DFT results

BaCu2SeS (Pnma) / r2SCAN+rVV10 / density ρ: 6.21 g cm⁻³ / ΔE vs. competing phases: -9 meV per atom / cohesive energy Ec: 4.37 eV atom⁻¹
Si: the Si(001) surface with 1 B, 1 P and 3 H added, and 1 Si removed, structure 4053dd / PBEsol / energy change from the start: -1.40 eV